* α-cristobalite SiO2(101) with 4.9 single silanols per nm², band of the rock of CH2 bonded to C and Mo (one mode per cell) at the reacting site after the step O-MoCl4* + AlEt3 → O-MoEtCl3* + AlEt2Cl (earlier: MoCl5 binds at O-H and loses Cl as HCl), 1.6 nm² cell: rev-vdW-DF2 (remark: not checked against measurements; the product may have lower forms) absolute IR intensity A per cell (E-field perpendicular to the surface) 0.0 km/mol